Calculated properties

| Compound | Space group | Case | Functional | Computed minimum vertical band gap [eV] |
|---|---|---|---|---|
| Zn3S2Se | P3m1, #156 | +1% biaxial strain in the (0001) plane | PBEsol | 1.425 |